DFT results

Task: estimate the r2SCAN meta-GGA result for ScIr4B4 in P42/nmc.
Answer: abs. cross section per particle volume (small sphere in water, 400–700 nm) 12 μm²/μm³ and abs. cross section per particle volume (small sphere in water, 700–1350 nm) 5.4 μm²/μm³

Task: estimate the r2SCAN meta-GGA result for YMg5Ir in Cmcm.
Answer: abs. cross section per particle volume (small sphere in water, 400–700 nm) 18 μm²/μm³ and abs. cross section per particle volume (small sphere in water, 700–1350 nm) 3.7 μm²/μm³

Task: estimate the r2SCAN+rVV10 result for BiRh2Te2 in P63/mmc.
Answer: abs. cross section per particle volume (small sphere in water, 400–700 nm) 17 μm²/μm³ and abs. cross section per particle volume (small sphere in water, 700–1350 nm) 4.7 μm²/μm³

Q: What does r2SCAN meta-GGA give for Pd6CuIn in P4/mmm?
A: The abs. cross section per particle volume (small sphere in water, 400–700 nm) is 20 μm²/μm³ and the abs. cross section per particle volume (small sphere in water, 700–1350 nm) is 4.6 μm²/μm³.

Q: What does r2SCAN meta-GGA give for Li2PdAl in F-43m?
A: The abs. cross section per particle volume (small sphere in water, 400–700 nm) is 43 μm²/μm³ and the abs. cross section per particle volume (small sphere in water, 700–1350 nm) is 1.4 μm²/μm³.

Q: What does r2SCAN meta-GGA give for Sc2HfC2 in R-3m?
A: The abs. cross section per particle volume (small sphere in water, 400–700 nm) is 17 μm²/μm³ and the abs. cross section per particle volume (small sphere in water, 700–1350 nm) is 9.3 μm²/μm³.

Task: estimate the r2SCAN meta-GGA result for Ru2GaB2 in I4/mmm.
Answer: abs. cross section per particle volume (small sphere in water, 400–700 nm) 8.8 μm²/μm³ and abs. cross section per particle volume (small sphere in water, 700–1350 nm) 9.9 μm²/μm³

Task: estimate the r2SCAN meta-GGA result for Ti3Co2Pt in P4/mmm.
Answer: abs. cross section per particle volume (small sphere in water, 400–700 nm) 9.7 μm²/μm³ and abs. cross section per particle volume (small sphere in water, 700–1350 nm) 7.1 μm²/μm³